rhombohedral SrNiAgGa (space group R3m, No. 160), cell parameters taken from SrNiCuGa; MACE-MPA-0 (machine-learned potential) (remark: without LO-TO splitting); top zone-centre optical mode 208 1/cm